DFT (PBEsol) predicts that CrNi4 (I4/m, #87) has a lowest ω_opt(Γ) (< 0 if imaginary) of 211.9 cm-1.
GFN1-xTB (tight binding) predicts that SnSi2Ge3 (I-4m2, #119) (+1.5% biaxial strain in (001), no Poisson relaxation) has a lowest ω_opt(Γ) (< 0 if imaginary) of 51.68 cm-1.
DFT-LDA predicts that ordered InSe0.5S0.5 (R3m, #160) has a lowest ω_opt(Γ) (< 0 if imaginary) of 43.76 cm-1.
DFT (PBE) gives ordered SrHf0.5Zr0.5O3 (Amm2, #38) a lowest ω_opt(Γ) (< 0 if imaginary) of 15.13 cm-1, a mean high-frequency relative permittivity of 4.442 and a static refractive index n(0) averaged over directions of 2.108.
PET-MAD-S 1.6 (machine-learned potential) gives HT-LiCoO2 (-1.5% biaxial strain in (11-20), no Poisson relaxation) a lowest ω_opt(Γ) (< 0 if imaginary) of 253.0 cm-1.
PBE+D3 predicts that wurtzite InAs (P63mc) has a lowest ω_opt(Γ) (< 0 if imaginary) of 37.26 cm-1.
MACE-MPA-0 (machine-learned potential) gives Mn2TiSnO6 (R3, #146) a lowest ω_opt(Γ) (< 0 if imaginary) of 136.9 cm-1.
r2SCAN+D3(BJ)-ATM predicts that PtS2 (P-3m1, #164) (+0.8% (0001) biaxial strain) (remark: doubtful: it relaxed to a cell whose proportions differ from the given one's by over 8%) has a lowest ω_opt(Γ) (< 0 if imaginary) of 303.4 cm-1.